Calculated properties

One impact of a neutral 6.8 eV Xe atom on bare Pt(111) (incident at 45° from the normal, on a line that passes 1.53 Å from Pt at the top and 1.54 Å from Pt at the top, slab at 0 K) was studied in r2SCAN molecular dynamics (remark: one trajectory, not a mean), where its greatest depth of the Xe (below the host's highest atom, negative above it) equals -1.89 Å, its closest approach of the projectile to any Pt atom equals 2.21 Å and its greatest recoil energy of any of the slab's Pt atoms equals 1.22 eV.